{"compound": "CsPt2Se3", "space_group": "R-3m, No. 166", "method": "DFT-HSE06", "calculated direct band gap [eV]": 1.76, "calculated band-gap energy (incl. SOC) [eV]": 1.59, "calculated smallest direct gap including spin–orbit coupling (SOC) [eV]": 1.59}
{"compound": "Rb2CeSb2O6", "space_group": "C2/m, No. 12", "method": "r2SCAN+rVV10", "ΔE_hull [meV/atom]": 69, "cohesive energy E_c [eV/atom]": 4.79, "ρ_calc [g/cc]": 4.53, "formation energy per atom including spin-orbit coupling [eV/atom]": -2.176}
{"compound": "Cu3TiTe2Se2", "space_group": "Cmm2, No. 35", "method": "DFT-r2SCAN", "shortest Ti–Se distance [Å]": 2.41, "shortest Cu–Se distance [Å]": 2.43, "shortest Cu–Te distance [Å]": 2.58}
{"compound": "Sc2NbMn5B2", "space_group": "P4/mbm, No. 127", "method": "DFT-r2SCAN", "electron occupation of the 2p subshell per boron atom": 2.8, "mean energy of the filled boron 2p states measured from the Fermi level [eV]": -3.46}